First-principles data

Y4GeAsS2 (P2/m) | r²SCAN | real permittivity ε′ at 633 nm: 5.6 | imaginary part of the dielectric function at 633 nm: 7.6
AuHf₄N₂S (P6̄m2) | r²SCAN | real permittivity ε′ at 633 nm: -6.6 | imaginary part of the dielectric function at 633 nm: 20
ZrRuAl₃ (Pm3̄m) | r²SCAN | real permittivity ε′ at 633 nm: 2.8 | imaginary part of the dielectric function at 633 nm: 20
Li₃Rh₂Al₄ (P3̄m1) | r²SCAN | real permittivity ε′ at 633 nm: -9.0 | imaginary part of the dielectric function at 633 nm: 7.8
La₃Y (I4/mmm) | r²SCAN | real permittivity ε′ at 633 nm: -12 | imaginary part of the dielectric function at 633 nm: 20
SrNiC (P4/nmm) | r2SCAN+rVV10 | real permittivity ε′ at 633 nm: -6.4 | imaginary part of the dielectric function at 633 nm: 8.0
La₂Pd₃Zn₂ (Cmcm) | r²SCAN | real permittivity ε′ at 633 nm: -3.4 | imaginary part of the dielectric function at 633 nm: 14
Ca₂RhSb₂ (C2/m) | r2SCAN+rVV10 | real permittivity ε′ at 633 nm: 4.6 | imaginary part of the dielectric function at 633 nm: 11